First-principles data

Mg on Si's site next to interstitial C in 4H-SiC in P63mc (4H polytype, charge +1, spin 1/2, on the quasi-cubic site of Si, about Cs symmetry, nucleus: Si with 4 C at 1.88 to 1.91 Å, 2.39 Å from the atom with the most spin) was studied in PBEsol on HSE06 geometries, where its Voronoi atomic spin population ρ equals 0.042 electrons.
Within PBEsol on HSE06 geometries, Mg on Si's site next to P on Si's site in beta-Si3N4 in P63/m (charge +1, spin 1, about C1 symmetry, nucleus: P with 4 N at 1.57 to 1.69 Å, part of the defect, 3.58 Å from the atom with the most spin) is found to have a Voronoi atomic spin population ρ of 0.002 electrons.
A substitutional vanadium impurity at the Zr site in monoclinic ZrO2 in P21/c (charge +2, spin 1/2, about C1 symmetry, nucleus: V with 6 O at 1.71 to 2.35 Å, part of the defect, 2.86 Å from the atom with the most spin) was studied in HSE06 (remark: a lower, rearranged state exists), where its Voronoi atomic spin population ρ equals -0.020 electrons, its PAW-sphere s spin population of the atom equals -0.001 electrons, its site-projected net spin of p character (PAW sphere) equals -0.001 electrons and its Nd↑ − Nd↓ in the atom's PAW sphere equals -0.019 electrons.
A nearest-neighbor H_i–O_P pair in zinc blende InP in F-43m (charge +1, spin 1/2, about C3v symmetry, nucleus: In with 1 O at 2.39 Å, 3 P at 2.52 to 2.55 Å and 1 H at 2.70 Å, 2.7 Å from the atom with the most spin, mean of 3 alike) was studied in PBEsol on HSE06 geometries (remark: this charge is never the stable one), where its Voronoi atomic spin population ρ equals 0.027 electrons.
Within HSE06, Rh_i in Si-I (charge +1, spin 1, about Td symmetry, nucleus: Si with 4 Si at 2.33 to 2.40 Å and 1 Rh at 2.48 Å, 2.48 Å from the atom with the most spin, mean of 4 alike) is found to have a Voronoi atomic spin population ρ of 0.105 electrons, a PAW-sphere s spin population of the atom of 0.003 electrons, a site-projected net spin of p character (PAW sphere) of 0.050 electrons and a Nd↑ − Nd↓ in the atom's PAW sphere of -0.002 electrons.
Within r2SCAN on HSE06 geometries, Ru_Ga in 3C-GaP (charge -1, spin 1, about C3v symmetry, nucleus: P with 1 Ru at 2.27 Å and 3 Ga at 2.36 to 2.37 Å, 2.27 Å from the atom with the most spin) (remark: the ground state is unsure) is found to have a Voronoi atomic spin population ρ of 0.022 electrons.
Within PBEsol on HSE06 geometries, Mg on Hf's site next to Y on Hf's site in monoclinic HfO2 in P21/c (charge 0, spin 1/2, about C1 symmetry, nucleus: Y with 7 O at 2.16 to 2.39 Å, part of the defect, 3.23 Å from the atom with the most spin) is found to have a Voronoi atomic spin population ρ of 0.004 electrons.
Mo_Al in sapphire (Al2O3) (charge 0, spin 3/2, about C3 symmetry, nucleus: Al with 6 O at 1.82 to 1.99 Å, 3.27 Å from the atom with the most spin, mean of 3 alike) was studied in DD-PBE0 on HSE06 geometries, where its Voronoi atomic spin population ρ equals 0.004 electrons.
Sn_Hf in hafnon (HfSiO4) (charge -1, spin 1/2, about D2d symmetry, nucleus: Hf with 8 O at 2.08 to 2.27 Å, 6.59 Å from the atom with the most spin, mean of 4 alike) was studied in HSE06 (remark: this charge is never the stable one), where its Voronoi atomic spin population ρ equals 0.001 electrons and its Nd↑ − Nd↓ in the atom's PAW sphere equals 0.001 electrons.
N on O's site next to O on N's site in Si2N2O in Cmc21 (charge +1, spin 1/2, about C1 symmetry, nucleus: Si with 4 N at 1.70 to 1.72 Å, 1.7 Å from the atom with the most spin) was studied in PBEsol on HSE06 geometries, where its Voronoi atomic spin population ρ equals -0.001 electrons.
A nearest-neighbor Cu_i–Zr_Si pair in α-quartz SiO2 (charge +2, spin 1/2, about C1 symmetry, nucleus: Zr with 4 O at 1.88 to 2.06 Å, part of the defect, 3.0 Å from the atom with the most spin) was studied in DD-PBE0 on HSE06 geometries, where its Voronoi atomic spin population ρ equals -0.003 electrons.
Ga on Al's site next to Zr on Al's site in wurtzite AlN in P63mc (charge 0, spin 1/2, about Cs symmetry, nucleus: Zr with 5 N at 2.06 to 2.72 Å, part of the defect and with the most spin) was studied in r2SCAN on HSE06 geometries, where its Voronoi atomic spin population ρ equals 0.588 electrons.
C_i in diamond-cubic Ge (at the measured lattice, charge +1, spin 1/2, about C2v symmetry, nucleus: Ge with 4 Ge at 2.43 to 2.45 Å, 7.04 Å from the atom with the most spin, mean of 4 alike) was studied in DD-PBE0 on HSE06 geometries, where its Voronoi atomic spin population ρ equals 0.004 electrons.
Within HSE06, F on O's site next to N on O's site in HfZrO4 in Pc (polar orthorhombic phase, Hf and Zr in alternate (001) planes, charge +1, spin 1/2, on the O site with 1 Hf and 2 Zr at a mean 2.11 Å and the O site with 2 Hf and 1 Zr at a mean 2.11 Å, about C1 symmetry, nucleus: F with 2 Zr at 2.14 to 2.29 Å and 1 Hf at 2.31 Å, part of the defect, 2.85 Å from the atom with the most spin) (remark: this charge is never the stable one) is found to have a Voronoi atomic spin population ρ of -0.002 electrons.
Within PBEsol on HSE06 geometries, a nearest-neighbor V_O–Ca_Ga pair in beta-Ga2O3 in C2/m (charge +3, spin 1, on the Ga site with 4 O at a mean 1.84 Å and the O site with 3 Ga at a mean 1.91 Å, about C1 symmetry, nucleus: Ga with 4 O at 1.82 to 1.86 Å, 3.38 Å from the atom with the most spin) is found to have a Voronoi atomic spin population ρ of -0.001 electrons.
Within PBEsol on HSE06 geometries, Ag_Si in zinc blende SiGe (an ordered alloy, charge 0, spin 1/2, about Cs symmetry, nucleus: Si with 4 Ge at 2.37 to 2.41 Å, 2.37 Å from the atom with the most spin, mean of 2 alike) (remark: not the lowest state that a search found; not HSE06's ground state; may be spin-contaminated; sensitive to the k-mesh) is found to have a Voronoi atomic spin population ρ of 0.035 electrons.